DFT results

| Compound | Symmetry | Case | Theory | Remark | Bulk modulus [GPa] | measured |
|---|---|---|---|---|---|---|
| Nb1 Pb2 | No. 180 | - | DFT-r2SCAN | - | 94 | - |
| Pb1 S1 | No. 225 | with the lattice vectors of PbSe | DFT-PBE | - | 33 | unstrained Pb1 S1 (galena, Fm-3m): bulk modulus = 59.3 GPa (single crystal, 298 K, from single-crystal elastic constants) |
| Ge1 Si3 Ti3 Zr1 | No. 6 | - | PET-OMat-S (machine-learned potential) | - | 138 | - |
| Hf1 Pd1 | No. 221 | - | DFT-r2SCAN | - | 165 | - |
| Cs1 Li1 O4 W1 | No. 216 | - | DFT-PBE | - | 32 | - |
| Pt1 S4 Ti1 | No. 164 | - | PBE+D3(BJ) | - | 49 | - |
| Li3As | Fm-3m | - | r²SCAN+D3(BJ) | - | 43 | - |
| collapsed tetragonal LaFe2As2 | No. 139 | - | MACE-MPA-0 (machine-learned potential) | - | 122 | - |
| B6 Ba2 O12 Zn1 | No. 148 | - | SevenNet-0 (machine-learned potential) | - | 57 | - |
| AgCuPt | P3m1 | - | PET-OMat-S (machine-learned potential) | - | 151 | - |
| Cu1 Mn1 O1 S1 | No. 6 | - | PET-OMat-S (machine-learned potential) | doubtful | 77 | - |
| rutile SnO2 | - | - | DFT-PBE | - | 154 | bulk modulus = 218 GPa (rutile, K' assumed 7) |